DFT results

Task: estimate the r²SCAN result for BaAlGeF in P4/nmm (at 600 K).
Answer: phonon frequency at 50% of cumulative κ$_{lat}$ (grain size 100 nm) 75 cm^-1 and phonon frequency at 90% of cumulative κ$_{lat}$ (grain size 100 nm) 232 cm^-1

Q: What does r²SCAN give for Gd$_4$Si$_3$S$_{12}$ in R3c?
A: The largest phonon frequency in the Brillouin zone is 571 cm^-1, the frequency of the uppermost LO branch as q → 0 is 570 cm^-1, the centroid of the phonon DOS is 239 cm^-1, the equivalent Debye temperature for the first phonon frequency moment is 459 K, the width of the widest forbidden frequency range between phonon bands is 92 cm^-1 and the vibrational energy at 0 K is 44.5 meV atom⁻¹.

Q: What does HSE06 + SOC give for negative charge carriers (e⁻) in 3R-MoTe$_2$ in R3m?
A: The S (900 K, doping 1e+18 cm⁻³) is -699 uV/K, the S (900 K, doping 1e+19 cm⁻³) is -554 uV/K, the S (900 K, doping 1e+20 cm⁻³) is -358 uV/K and the S (900 K, doping 1e+21 cm⁻³) is -172 uV/K.

Task: estimate the r2SCAN+rVV10 result for Cs2SnS3 in C2/m.
Answer: u$_{rms}$(Cs) along a at 298 K 0.193 angstrom, rms vibrational amplitude of Cs in the b direction at 298 K 0.187 angstrom, u$_{rms}$ of Cs along c at 298 K 0.173 angstrom, u$_{rms}$(Sn) along a at 298 K 0.152 angstrom, rms vibrational amplitude of Sn in the b direction at 298 K 0.148 angstrom and u$_{rms}$ of Sn along c at 298 K 0.134 angstrom